DFT results

[DFT-r2SCAN] a-InGaZnO4 (cooling rate 270 K/ps), In atom (bonded to 6 O; 2.65 Å from the defect) at interstitial H (charge -1; as a hydroxyl; nearest metals Zn at 2.6 Å, In at 2.7 Å, In at 2.7 Å, In at 2.7 Å and In at 2.9 Å) (remark: such values missed their lab check, which had only other elements; a learned potential made the glass; it may ionize in a larger cell; metals trap two of the electrons, and in HSE06 such forms are almost never as stable as charge +1): ¹¹⁵In nuclear quadrupole coupling constant (C_Q) = -154 MHz, η_Q = 0.74